NbVC2 (R-3m) was studied in LAK, where its average DOS within approximately ±0.2 eV of the Fermi level equals 0.413 states/eV per atom and its average electron speed at the Fermi level equals 5.006 10⁵ m/s.

LiLaAu4Ge4 (P4mm, No. 99) was studied in PBEsol, where its average DOS within approximately ±0.2 eV of the Fermi level equals 0.423 states/eV per atom.

Within PBEsol, AgAl3 (P-6m2) (remark: doubtful) is found to have an average DOS within approximately ±0.2 eV of the Fermi level of 0.435 states/eV per atom and an average electron speed at the Fermi level of 8.128 10⁵ m/s.

RuRhCo2 (P4/mmm, No. 123) was studied in PBEsol, where its average DOS within approximately ±0.2 eV of the Fermi level equals 1.346 states/eV per atom, its average electron speed at the Fermi level equals 3.596 10⁵ m/s, its spin polarization near the Fermi level equals -9.21 % and its largest atomic spin magnetic moment equals 1.084 μB.

Cr2Te3 (R-3, No. 148) was studied in PBEsol, where its average DOS within approximately ±0.2 eV of the Fermi level equals 0.304 states/eV per atom, its spin polarization near the Fermi level equals 47.65 % and its largest atomic spin magnetic moment equals 2.628 μB. When Cr2Te3 (P-31c) is measured, the ordered moment is 2.1 μB (for Cr, neutron diffraction).

Ni3Ag3Sn2 (Pm, No. 6) was studied in AM05, where its average DOS within approximately ±0.2 eV of the Fermi level equals 0.478 states/eV per atom.

Within PBEsol, GaSb (R-3m, No. 166) is found to have an average DOS within approximately ±0.2 eV of the Fermi level of 0.511 states/eV per atom and an average electron speed at the Fermi level of 12.89 10⁵ m/s.

B2 NiMn (+2% biaxial strain parallel to (001)) was studied in PBEsol, where its average DOS within approximately ±0.2 eV of the Fermi level equals 0.687 states/eV per atom, its average electron speed at the Fermi level equals 3.798 10⁵ m/s, its spin polarization near the Fermi level equals -56.02 %, its largest atomic spin magnetic moment equals 3.362 μB and its half-trace of the in-plane stress tensor (compression negative) equals 2.699 GPa.

PdNi3Ge2Si2 (Pm, No. 6) (at 7.5 GPa) was studied in LAK, where its average DOS within approximately ±0.2 eV of the Fermi level equals 0.254 states/eV per atom.

Mg3Au (P63/mmc, No. 194) (+0.8% biaxial strain parallel to (0001)) was studied in PBE, where its average DOS within approximately ±0.2 eV of the Fermi level equals 0.315 states/eV per atom, its E(ε) − E(0) equals 1.167 meV atom⁻¹ and its half-trace of the in-plane stress tensor (compression negative) equals 1.116 GPa.

Within PBE, LiCu2 (P6/mmm, No. 191) is found to have an average DOS within approximately ±0.2 eV of the Fermi level of 0.298 states/eV per atom.

Within LDA, WTaC2 (P4/mmm, No. 123) is found to have an average DOS within approximately ±0.2 eV of the Fermi level of 0.388 states/eV per atom and an average electron speed at the Fermi level of 8.474 10⁵ m/s.

Within PBE, CoFePtNi (Pmmm, No. 47) is found to have an average DOS within approximately ±0.2 eV of the Fermi level of 0.676 states/eV per atom, a spin polarization near the Fermi level of -53.79 % and a largest atomic spin magnetic moment of 2.891 μB.

NbVC (P3m1, No. 156) (+4.5% biaxial strain parallel to (11-20)) was studied in r2SCAN, where its average DOS within approximately ±0.2 eV of the Fermi level equals 0.387 states/eV per atom.

NaTiNBr (R3m, No. 160) (+3% biaxial strain parallel to (0001)) was studied in SCAN (remark: doubtful), where its average DOS within approximately ±0.2 eV of the Fermi level equals 0.209 states/eV per atom and its spin polarization near the Fermi level equals 99.80 %.

Within PBE, Al2MnAg (P4/mmm) is found to have an average DOS within approximately ±0.2 eV of the Fermi level of 0.458 states/eV per atom, an average electron speed at the Fermi level of 4.059 10⁵ m/s, a spin polarization near the Fermi level of -11.41 % and a largest atomic spin magnetic moment of 2.079 μB.

Within PBE, LiHg3Ga3Bi (P4mm, No. 99) is found to have an average DOS within approximately ±0.2 eV of the Fermi level of 0.375 states/eV per atom.

Within PBEsol, LaScFe4 (F-43m, No. 216) (+3% [001] uniaxial strain, lateral dimensions fixed) is found to have an average DOS within approximately ±0.2 eV of the Fermi level of 1.089 states/eV per atom, a spin polarization near the Fermi level of -30.86 %, a largest atomic spin magnetic moment of 2.022 μB and a tension-positive uniaxial stress of 3.832 GPa.

Within PBEsol, VTi2ZrN4 (P2/m) is found to have an average DOS within approximately ±0.2 eV of the Fermi level of 0.449 states/eV per atom, a spin polarization near the Fermi level of 1.43 % and a largest atomic spin magnetic moment of 0.713 μB.

RuMoCN (P-6m2, No. 187) (at 6 GPa) was studied in PBEsol, where its average DOS within approximately ±0.2 eV of the Fermi level equals 0.667 states/eV per atom.

Within SCAN, Cs2Sn2PtS4 (Fmmm, No. 69) is found to have an average DOS within approximately ±0.2 eV of the Fermi level of 0.597 states/eV per atom.

Be4AgZn (F-43m, No. 216) was studied in PBE, where its average DOS within approximately ±0.2 eV of the Fermi level equals 0.150 states/eV per atom.

TiMoN2 (P63/mmc) was studied in PBE, where its average DOS within approximately ±0.2 eV of the Fermi level equals 0.596 states/eV per atom.

Within PBE, Nb2Ru3 (R-3m, No. 166) (keeping the Mo2Ru3 lattice) is found to have an average DOS within approximately ±0.2 eV of the Fermi level of 1.054 states/eV per atom.